Simulation summary

r2SCAN+D3 gives SrS2 in I4/mcm an E_form of -1.7 eV atom⁻¹.

r2SCAN+rVV10 gives CuTe₂Br in P2₁/c an E_form of -0.2 eV atom⁻¹.

r2SCAN+rVV10 gives Cd₅Te₄Cl₂ in C2/c an E_form of -0.7 eV atom⁻¹.

r2SCAN+rVV10 predicts that K2Cu3S3 in P63/mcm has an E_form of -0.7 eV atom⁻¹.

DFT (r2SCAN) predicts that ZrGeSi in Cmcm has an E_form of -0.6 eV atom⁻¹.

DFT (r2SCAN) predicts that PdPt₂ in P6₃/mmc has an E_form of 0.0 eV atom⁻¹.

r2SCAN+rVV10 gives UO₃ in Pm-3m an E_form of -3.2 eV atom⁻¹. Measurements on UO3 (Pm-3m) find a formation enthalpy of -1213.5 kJ/mol (δ, ReO3 structure, 298 K).

DFT (r2SCAN) predicts that Mg₂TiIr₅B₂ in P4/mbm has an E_form of -0.7 eV atom⁻¹.

DFT (r2SCAN) gives YPt2Al in Fm-3m an E_form of -1.0 eV atom⁻¹.

hybrid DFT (HSE06) predicts that RaPoO₃ in R3c has an E_form of -1.7 eV atom⁻¹.

hybrid DFT (HSE06) gives Ge5Si in Imm2 an E_form of 0.0 eV atom⁻¹.

DFT (r2SCAN) predicts that MgPdCd in Pnma has an E_form of -0.4 eV atom⁻¹.